compound; system; method; Mg height above the topmost atoms of the clean surface [angstrom]; off-site relaxation distance of magnesium [angstrom]; shortest d(Mg–Si) [angstrom]; shortest d(Mg–Ti) [angstrom]; AIM atomic charge q_Mg [e]; max. host atom displacement [angstrom]
Mg_Si defect 0.5 Å beneath the Si/Ti-terminated (131) surface of C54 TiSi₂; indexed with a < b < c; rev-vdW-DF2; -0.11; 0.48; 2.59; 2.81; 1.40; 0.32